Computed values

- Na7Sb6S13 [R-3, no. 148]: a learned potential, harmonic, on a structure that the potential relaxed and DFT didn't frequency of the softest zone-centre optic mode with a machine-learning interatomic potential (negative when imaginary) 48 cm^-1, ω_max(Γ) (MLIP, no LO-TO splitting) 290 cm^-1, phonon ω_min over cell-doubling q (ML potential, < 0 if imaginary) -47 cm^-1, frequency of the most unstable phonon mode with a machine-learned interatomic potential (negative, or 0 if all modes are stable) -47 cm^-1, maximum phonon frequency (machine-learning potential) 299 cm^-1
- NaAlSiS4 [I-4, no. 82]: PET-MAD, harmonic (on a structure that the potential relaxed and DFT didn't) frequency of the softest zone-centre optic mode with a machine-learning interatomic potential (negative when imaginary) 88 cm^-1, ω_max(Γ) (MLIP, no LO-TO splitting) 525 cm^-1, phonon ω_min over cell-doubling q (ML potential, < 0 if imaginary) -21 cm^-1, frequency of the most unstable phonon mode with a machine-learned interatomic potential (negative, or 0 if all modes are stable) -21 cm^-1, maximum phonon frequency (machine-learning potential) 576 cm^-1
- K2HfI6 [Fm-3m, no. 225]: PET-MAD, harmonic (on a structure that the potential relaxed and DFT didn't) frequency of the softest zone-centre optic mode with a machine-learning interatomic potential (negative when imaginary) -41 cm^-1, ω_max(Γ) (MLIP, no LO-TO splitting) 150 cm^-1, phonon ω_min over cell-doubling q (ML potential, < 0 if imaginary) -40 cm^-1, frequency of the most unstable phonon mode with a machine-learned interatomic potential (negative, or 0 if all modes are stable) -41 cm^-1, maximum phonon frequency (machine-learning potential) 177 cm^-1
- BaFe2O3 [Immm, no. 71], element: Fe: PET-OMat, harmonic (on a structure that the potential relaxed and DFT didn't) frequency of the softest zone-centre optic mode with a machine-learning interatomic potential (negative when imaginary) -91 cm^-1, ω_max(Γ) (MLIP, no LO-TO splitting) 508 cm^-1, phonon ω_min over cell-doubling q (ML potential, < 0 if imaginary) -62 cm^-1, frequency of the most unstable phonon mode with a machine-learned interatomic potential (negative, or 0 if all modes are stable) -91 cm^-1, maximum phonon frequency (machine-learning potential) 572 cm^-1
- Han purple [Cmcm, no. 63]: PET-OMat, harmonic (on a structure that the potential relaxed and DFT didn't) frequency of the softest zone-centre optic mode with a machine-learning interatomic potential (negative when imaginary) 51 cm^-1, ω_max(Γ) (MLIP, no LO-TO splitting) 1138 cm^-1, phonon ω_min over cell-doubling q (ML potential, < 0 if imaginary) 12 cm^-1, frequency of the most unstable phonon mode with a machine-learned interatomic potential (negative, or 0 if all modes are stable) 0 cm^-1, maximum phonon frequency (machine-learning potential) 1173 cm^-1, average vibrational frequency calculated with a machine-learned force field 417 cm^-1
- Li2ZnIn2S5 [P-1, no. 2], element: Zn: PET-MAD, harmonic (on a structure that the potential relaxed and DFT didn't) frequency of the softest zone-centre optic mode with a machine-learning interatomic potential (negative when imaginary) 52 cm^-1, ω_max(Γ) (MLIP, no LO-TO splitting) 301 cm^-1, phonon ω_min over cell-doubling q (ML potential, < 0 if imaginary) 21 cm^-1, frequency of the most unstable phonon mode with a machine-learned interatomic potential (negative, or 0 if all modes are stable) 0 cm^-1, maximum phonon frequency (machine-learning potential) 341 cm^-1, average vibrational frequency calculated with a machine-learned force field 179 cm^-1
- Tl3LuV2O8 [P-3m1, no. 164]: PET-MAD, harmonic (on a structure that the potential relaxed and DFT didn't) frequency of the softest zone-centre optic mode with a machine-learning interatomic potential (negative when imaginary) -17 cm^-1, ω_max(Γ) (MLIP, no LO-TO splitting) 880 cm^-1, phonon ω_min over cell-doubling q (ML potential, < 0 if imaginary) -50 cm^-1, frequency of the most unstable phonon mode with a machine-learned interatomic potential (negative, or 0 if all modes are stable) -50 cm^-1, maximum phonon frequency (machine-learning potential) 947 cm^-1
- TiRuAs [Pnma]: PET-MAD, harmonic (on a structure that the potential relaxed and DFT didn't) frequency of the softest zone-centre optic mode with a machine-learning interatomic potential (negative when imaginary) 83 cm^-1, ω_max(Γ) (MLIP, no LO-TO splitting) 286 cm^-1, phonon ω_min over cell-doubling q (ML potential, < 0 if imaginary) 56 cm^-1, frequency of the most unstable phonon mode with a machine-learned interatomic potential (negative, or 0 if all modes are stable) 0 cm^-1, maximum phonon frequency (machine-learning potential) 292 cm^-1, average vibrational frequency calculated with a machine-learned force field 184 cm^-1
- Cu4CrBr6Cl [F-43m, no. 216]: PET-OMat, harmonic, on a structure that the potential relaxed and DFT didn't frequency of the softest zone-centre optic mode with a machine-learning interatomic potential (negative when imaginary) -8 cm^-1, ω_max(Γ) (MLIP, no LO-TO splitting) 230 cm^-1, phonon ω_min over cell-doubling q (ML potential, < 0 if imaginary) -10 cm^-1, frequency of the most unstable phonon mode with a machine-learned interatomic potential (negative, or 0 if all modes are stable) -10 cm^-1, maximum phonon frequency (machine-learning potential) 232 cm^-1
- Y2SeS2 [Fddd, no. 70]: a learned potential, harmonic, on a structure that the potential relaxed and DFT didn't frequency of the softest zone-centre optic mode with a machine-learning interatomic potential (negative when imaginary) 48 cm^-1, ω_max(Γ) (MLIP, no LO-TO splitting) 345 cm^-1, phonon ω_min over cell-doubling q (ML potential, < 0 if imaginary) 32 cm^-1, frequency of the most unstable phonon mode with a machine-learned interatomic potential (negative, or 0 if all modes are stable) 0 cm^-1, maximum phonon frequency (machine-learning potential) 360 cm^-1, average vibrational frequency calculated with a machine-learned force field 184 cm^-1
- potassium triborate [C2/c, no. 15]: a learned potential, harmonic, on a structure that the potential relaxed and DFT didn't frequency of the softest zone-centre optic mode with a machine-learning interatomic potential (negative when imaginary) 35 cm^-1, ω_max(Γ) (MLIP, no LO-TO splitting) 1604 cm^-1, phonon ω_min over cell-doubling q (ML potential, < 0 if imaginary) 19 cm^-1, frequency of the most unstable phonon mode with a machine-learned interatomic potential (negative, or 0 if all modes are stable) 0 cm^-1, maximum phonon frequency (machine-learning potential) 1614 cm^-1, average vibrational frequency calculated with a machine-learned force field 637 cm^-1
- K3TaSe6 [P-42m, no. 111]: PET-MAD, harmonic (on a structure that the potential relaxed and DFT didn't) frequency of the softest zone-centre optic mode with a machine-learning interatomic potential (negative when imaginary) -37 cm^-1, ω_max(Γ) (MLIP, no LO-TO splitting) 289 cm^-1, phonon ω_min over cell-doubling q (ML potential, < 0 if imaginary) -33 cm^-1, frequency of the most unstable phonon mode with a machine-learned interatomic potential (negative, or 0 if all modes are stable) -37 cm^-1, maximum phonon frequency (machine-learning potential) 293 cm^-1
- CsHgInF6 [Pmmm, no. 47]: a learned potential, harmonic, on a structure that the potential relaxed and DFT didn't frequency of the softest zone-centre optic mode with a machine-learning interatomic potential (negative when imaginary) 32 cm^-1, ω_max(Γ) (MLIP, no LO-TO splitting) 527 cm^-1, phonon ω_min over cell-doubling q (ML potential, < 0 if imaginary) -36 cm^-1, frequency of the most unstable phonon mode with a machine-learned interatomic potential (negative, or 0 if all modes are stable) -36 cm^-1, maximum phonon frequency (machine-learning potential) 571 cm^-1
- Rb2K3LaCl8 [R-3m, no. 166]: PET-MAD, harmonic, on a structure that the potential relaxed and DFT didn't frequency of the softest zone-centre optic mode with a machine-learning interatomic potential (negative when imaginary) 40 cm^-1, ω_max(Γ) (MLIP, no LO-TO splitting) 240 cm^-1, phonon ω_min over cell-doubling q (ML potential, < 0 if imaginary) 18 cm^-1, frequency of the most unstable phonon mode with a machine-learned interatomic potential (negative, or 0 if all modes are stable) 0 cm^-1, maximum phonon frequency (machine-learning potential) 243 cm^-1, average vibrational frequency calculated with a machine-learned force field 113 cm^-1
- SrMo2O4 [P21/m], element: Mo: PET-OMat, harmonic, on a structure that the potential relaxed and DFT didn't frequency of the softest zone-centre optic mode with a machine-learning interatomic potential (negative when imaginary) 75 cm^-1, ω_max(Γ) (MLIP, no LO-TO splitting) 541 cm^-1, phonon ω_min over cell-doubling q (ML potential, < 0 if imaginary) 16 cm^-1, frequency of the most unstable phonon mode with a machine-learned interatomic potential (negative, or 0 if all modes are stable) 0 cm^-1, maximum phonon frequency (machine-learning potential) 586 cm^-1, average vibrational frequency calculated with a machine-learned force field 317 cm^-1
- silver bismuth telluride [P63mc, no. 186]: PET-MAD, harmonic (on a structure that the potential relaxed and DFT didn't) frequency of the softest zone-centre optic mode with a machine-learning interatomic potential (negative when imaginary) -4 cm^-1, ω_max(Γ) (MLIP, no LO-TO splitting) 151 cm^-1, phonon ω_min over cell-doubling q (ML potential, < 0 if imaginary) 5 cm^-1, maximum phonon frequency (machine-learning potential) 151 cm^-1